Computed values

diffusion of the interstitial C along the Σ11 (113)[1-10] symmetric tilt grain boundary in fluorite CoSi2 / PBEsol (remark: not checked against measurements; the defect's lowest form includes an antisite, and might come apart; some host atoms leave their sites in the lowest form) / defect segregation energy with respect to bulk CoSi2 (negative = bound) -0.69 eV